First-principles data

TaMoTcTe6 [P1] by DD-r²SCANH with spin-orbit coupling => calculated band gap 0.69 eV
alpha-Sm [R-3m] by optB86b-vdW (remark: 4f levels left out) => calculated band gap 0.00 eV [experiment: band gap 0 eV (α, a metal, no gap)]
MgCdPt2O6 [R3] by HSE => calculated band gap 3.32 eV
MnHfO3 [R32] by HSE => calculated band gap 4.49 eV
Cs3PdBi [Cmcm] by HSE => calculated band gap 0.17 eV
Gd2Pt2In [P4/mbm] by r²SCAN => calculated band gap 0.00 eV
pyrite-type cobalt phosphosulfide by HSE => calculated band gap 2.08 eV [experiment: CoPS (pyrite-type derivative, tetragonal): band gap 0.4 eV (298 K)]
Be2MnF6 [C2] by GGA-PBE => calculated band gap 3.55 eV
selenium [R-3] by HSE => calculated band gap 2.05 eV [experiment: band gap 1.9 eV (rhombohedral (Se6 rings))]
thallium(I) hydroxide [R-3m] by HSE => calculated band gap 0.66 eV
RaIn2Po4 [I422] by r²SCAN => calculated band gap 0.71 eV
RaTiO3 [Amm2] by r²SCANh => calculated band gap 3.94 eV
Sr8LaMn [P-3m1] by r²SCAN => calculated band gap 0.00 eV
strontium magnesium fluoride [Cmc21] by an optimally tuned hybrid with spin-orbit coupling => calculated band gap 12.55 eV
Na2PtS3 [C2/m] by HSE => calculated band gap 2.04 eV
Cs2AgScI6 [Fm-3m] by HSE => calculated band gap 3.09 eV